Q: What does DFT (PBEsol) give for orthorhombic RhCo3Ni2 [No. 38] (-2.4% (001) biaxial strain)?
A: The net magnetic moment is 1.20 μB/atom.

Task: estimate the mBEEF result for monoclinic Pb6S5Se [No. 12] ([100] axis strained by +1.6%, remaining dimensions unchanged).
Answer: calculated smallest direct gap 0.873 eV

Task: estimate the rev-vdW-DF2 result for trigonal TiHf2S6 [No. 162].
Answer: formation energy -1.63 eV/atom

Task: estimate the HSE06+D3(BJ) result for trigonal Hf2TiSe3Te3 [No. 156] (remark: doubtful: it includes the strain energy of another functional's geometry).
Answer: formation energy -1.18 eV/atom